Calculated properties

formula; case; method; remark; net Bader charge of the reacting Ti atom at the TS [e]; net Bader charge of the reacting C atom at the TS [e]; net Bader charge of the reacting H atom at the TS [e]
bare TiN(100) slab; "reaction Mn(EtCp)2 → C14H17Mn* + H* (by C-H scission, on the surface's metal atoms; Mn(EtCp)2 = bis(ethylcyclopentadienyl)manganese), 1.16 nm² cell"; r²SCAN+rVV10; crowded by its periodic images; 1.94; -0.38; -0.16